Computed values

| formula | case | functional | remark | local moment on the Cu atom (charge -3, in its PAW sphere) [μB] |
|---|---|---|---|---|
| B-Nb₂O₅ | copper at the niobium position | r²SCAN | the spin is unsure | 0.71 |